r2SCAN+rVV10 predicts that a single tantalum adatom at the B-type step edge, with its triangular microfacet, on aluminum (111) (remark: the adatom is metastable, as it's lower once it enters or rearranges the surface; the adatom is partly embedded, or the surface buckles under it) has a first-neighbor distance to Al at the foot of the step of 2.59 Å and an absolute Hirshfeld spin moment at the foot of the step of 0.00 μ_B.